Computed values

r²SCAN+rVV10 run on interstitial O at the coincidence interface of NiAl(110) with two sheets of graphene, one solute atom per 1.04 nm², matched at 9:20 surface cells, rotated by 30°, graphene strained by 0.8% and -1.2% (remark: not checked against measurements; an idealized interface, with no sites tried inside the graphene) finished: E_seg^FS, interstitial solute from bulk NiAl to the NiAl fracture surface (negative = bound) = -2.65 eV
r2SCAN meta-GGA run on interstitial N at the coincidence interface of NiAl(110) with bcc Ta(110), one solute atom per 0.70 nm², matched at 2:3 surface cells, rotated by 0°, Ta strained by 0.1% and 0.1% (remark: not checked against measurements; an idealized interface, with no sites tried inside the Ta; the conductor would break within itself first) finished: free-surface segregation energy from an interstitial site in bulk NiAl (negative if bound) (solute on the Ta fracture surface) = -4.72 eV